formula	symmetry	case	method	remark	defect formation energy [eV]
rhombohedral Zn8S3Se5	R3m	neutral V_Se (site 4 of 5), 48-atom cell, from the pure elements	HSE06 hybrid DFT	-	3.80
monoclinic AlIn5As6	Pm	neutral As_In (site 3 of 5), 24-atom cell, from the pure elements	PET-OMAD-S+D3(BJ) (machine-learned potential)	-	1.55
TiPtSi	P63mc	neutral Pt-on-Si antisite, 36-atom cell, from the pure elements	HSE06 hybrid DFT	doubtful: it includes the strain energy of another functional's geometry	1.09
monoclinic TiGe3O8	P2/m	neutral V_O (site 4 of 4), 48-atom cell, from the pure elements	r2SCAN meta-GGA	-	5.35
hexagonal In3Y10Te3	P-62m	neutral In_Y (next to 2 In, 3 Te and 10 Y), 32-atom cell, from the pure elements	DFT (PBEsol)	-	1.06
hexagonal Ga2CuTi6	P-62m	neutral V_Ga, 27-atom cell, from the pure elements	r2SCAN+D3(BJ)-ATM	-	3.15
monoclinic AlIn5As2Sb4	Pm	neutral V_In (site 4 of 5), 24-atom cell, from the pure elements	r2SCAN meta-GGA	doubtful	3.35
tetragonal BiPt12Mg3	P4/mmm	neutral V_Pt (site 5 of 5), 32-atom cell, from the pure elements	mBEEF	doubtful: it includes the strain energy of another functional's geometry	0.78